- K2Mn7S8 (space group C2): r2SCAN magnetization M 0.29 μB/atom
- hexagonal Re2Ta3Hf9 (space group P6_3/mmc): r2SCAN magnetization M 0.00 μB/atom
- orthorhombic IrOsTa2Si2 (space group Pmn2_1): PBE magnetization M 0.00 μB/atom
- orthorhombic GaMnN2 (space group Pna2_1): r2SCAN magnetization M 0.00 μB/atom
- KCaPS4 (space group P21): PBE magnetization M 0.00 μB/atom
- TaOsGe (space group F-43m): PBE magnetization M 0.00 μB/atom
- orthorhombic VGdB4 (space group Cmmm): r2SCAN magnetization M 1.15 μB/atom
- orthorhombic NaC2N3 (space group Pnma): r2SCAN+rVV10 magnetization M 0.00 μB/atom
- monoclinic ZrCrCuSe4 (space group Cm): r2SCAN+rVV10 magnetization M 0.00 μB/atom
- rhombohedral SnOs5ZrHf3 (space group R-3m): r2SCAN magnetization M 0.00 μB/atom
- Ca3PbSe4 (space group Pm-3m): r2SCAN+rVV10 magnetization M 0.00 μB/atom
- YAsS (space group P4/nmm): r2SCAN magnetization M 0.00 μB/atom
- orthorhombic As2S (space group Pmmn): r2SCAN+rVV10 magnetization M 0.00 μB/atom
- trigonal PdZnTeO6 (space group P312): r2SCAN magnetization M 0.00 μB/atom
- orthorhombic ZnCuCsF6 (space group Imma): PBE magnetization M 0.00 μB/atom
- orthorhombic IrTa2B3 (space group Cmcm): PBE magnetization M 0.00 μB/atom